In2Au5Ba (space group Pnma, #62) by DFT (r2SCAN) → density of states at the Fermi level 0.35 per eV per atom
Ti6ZnSn (space group Pm-3) by DFT (r2SCAN) → density of states at the Fermi level 1.06 per eV per atom
RuAg3Br7 (space group Cm, #8) by r2SCAN+rVV10 → density of states at the Fermi level 0.11 per eV per atom
Zn3CuNi2Sc3 (space group P-62m, #189) by DFT (r2SCAN) → density of states at the Fermi level 0.73 per eV per atom
Zr2TiNbO (space group P4/mmm) by DFT (r2SCAN) → density of states at the Fermi level 0.75 per eV per atom
Sr2Mg3AlSn4 (space group P-4m2) by DFT (r2SCAN) → density of states at the Fermi level 0.20 per eV per atom
CoNa2Te2F (space group P-3m1, #164) by DFT (r2SCAN) → density of states at the Fermi level 0.15 per eV per atom
Hf9W4S (space group P63/mmc) by DFT (r2SCAN) → density of states at the Fermi level 0.74 per eV per atom
Al2AgMgY4 (space group R-3m, #166) by DFT (r2SCAN) → density of states at the Fermi level 0.73 per eV per atom
Ga2Rh2La3 (space group Pbcm, #57) by DFT (r2SCAN) → density of states at the Fermi level 0.50 per eV per atom
YAg3 (space group Pmmn) by DFT (r2SCAN) → density of states at the Fermi level 0.41 per eV per atom
Au3Ga2 (space group Pnma) by DFT (r2SCAN) → density of states at the Fermi level 0.25 per eV per atom